Simulation summary

DFT (r2SCAN) run on tetragonal HfTiN₂O in I4mm, #107 finished: arithmetic mean of the Voigt and Reuss shear moduli = 46.02 GPa, Hill Young's modulus EH = 126.8 GPa, elastic constant C11 = 214.8 GPa, elastic constant C12 = 162.6 GPa, elastic constant C13 = 132.3 GPa
SevenNet-l3i5 (machine-learned potential) run on rhombohedral Fe₇Ni in R3̄m, #166 finished: arithmetic mean of the Voigt and Reuss shear moduli = 63.70 GPa, Hill Young's modulus EH = 168.0 GPa, elastic constant C11 = 255.3 GPa, elastic constant C12 = 104.4 GPa, elastic constant C13 = 82.97 GPa, elastic constant C33 = 341.2 GPa
DFT (LDA) run on trigonal SrBeSbH in P3m1, #156 finished: arithmetic mean of the Voigt and Reuss shear moduli = 46.22 GPa, Hill Young's modulus EH = 109.4 GPa, elastic constant C11 = 141.1 GPa, elastic constant C12 = 28.54 GPa, elastic constant C13 = 27.53 GPa
DFT (PBEsol) run on YGe2TaO8 in I-4 finished: arithmetic mean of the Voigt and Reuss shear moduli = 83.64 GPa, Hill Young's modulus EH = 221.9 GPa, elastic constant C11 = 387.1 GPa, elastic constant C12 = 170.6 GPa, elastic constant C13 = 134.2 GPa